With DFT-r2SCAN, we obtain for Ca19Ag8N7 (Fm-3m) a Ca 3d PDOS at E_F (states/eV/Ca atom) of 0.41, an Ag 4d PDOS at E_F (states/eV/Ag atom) of 0.032 and a N 2p PDOS at E_F (states/eV/N atom) of 0.16. Calculations on LaCu6 (Pnma) with DFT-r2SCAN yield a La 5d PDOS at E_F (states/eV/La atom) of 0.85, a La 4f PDOS at E_F (states/eV/La atom) of 0.11 and a Cu 3d PDOS at E_F (states/eV/Cu atom) of 0.10. With DFT-r2SCAN, we obtain for TiNiP2 (Pnma) a Ti 3d PDOS at E_F (states/eV/Ti atom) of 0.70, a Ni 3d PDOS at E_F (states/eV/Ni atom) of 0.41 and a P 3p PDOS at E_F (states/eV/P atom) of 0.21. With DFT-r2SCAN, we obtain for Li2HfPd2 (I4/mmm) a Hf 5d PDOS at E_F (states/eV/Hf atom) of 0.86 and a Pd 4d PDOS at E_F (states/eV/Pd atom) of 0.16. Calculations on Rh2Pt6Cu intermetallic (C2/m, monoclinic) with DFT-r2SCAN yield a Rh 4d PDOS at E_F (states/eV/Rh atom) of 1.69, a Pt 5d PDOS at E_F (states/eV/Pt atom) of 1.02 and a Cu 3d PDOS at E_F (states/eV/Cu atom) of 0.36. Calculations on Sc4ZrRh5 intermetallic (P4/mmm, tetragonal) with DFT-r2SCAN yield a Sc 3d PDOS at E_F (states/eV/Sc atom) of 0.32, a Zr 4d PDOS at E_F (states/eV/Zr atom) of 0.92 and a Rh 4d PDOS at E_F (states/eV/Rh atom) of 0.41. With DFT-r2SCAN, we obtain for the gadolinium ruthenium boride GdRu2B2 (Fddd, orthorhombic) a Gd 5d PDOS at E_F (states/eV/Gd atom) of 0.21, a Gd 4f PDOS at E_F (states/eV/Gd atom) of 0.020, a Ru 4d PDOS at E_F (states/eV/Ru atom) of 0.46 and a B 2p PDOS at E_F (states/eV/B atom) of 0.12. Calculations on the terbium platinum germanide TbPtGe2 (Immm, orthorhombic) with DFT-r2SCAN yield a Tb 5d PDOS at E_F (states/eV/Tb atom) of 0.39, a Pt 5d PDOS at E_F (states/eV/Pt atom) of 0.15, a Ge 4s PDOS at E_F (states/eV/Ge atom) of 0.029 and a Ge 4p PDOS at E_F (states/eV/Ge atom) of 0.19. With DFT-r2SCAN, we obtain for Sc2Cu intermetallic (Pnma, orthorhombic) a Sc 3d PDOS at E_F (states/eV/Sc atom) of 0.72 and a Cu 3d PDOS at E_F (states/eV/Cu atom) of 0.061. Calculations on Hf3Co2Cu intermetallic (Cmmm, orthorhombic) with DFT-r2SCAN yield a Hf 5d PDOS at E_F (states/eV/Hf atom) of 0.55, a Co 3d PDOS at E_F (states/eV/Co atom) of 0.19 and a Cu 3d PDOS at E_F (states/eV/Cu atom) of 0.13. Calculations on the copper cobalt selenide Cu2CoSe4 (C2/m, monoclinic) with DFT-r2SCAN yield a Cu 3d PDOS at E_F (states/eV/Cu atom) of 0.28, a Co 3d PDOS at E_F (states/eV/Co atom) of 0.44 and a Se 4p PDOS at E_F (states/eV/Se atom) of 0.48. Calculations on the platinum bismuth selenide PtBi2Se (R-3m, rhombohedral) with r2SCAN+rVV10 yield a Pt 5d PDOS at E_F (states/eV/Pt atom) of 0.19, a Bi 6s PDOS at E_F (states/eV/Bi atom) of 0.026, a Bi 6p PDOS at E_F (states/eV/Bi atom) of 0.50 and a Se 4p PDOS at E_F (states/eV/Se atom) of 0.32.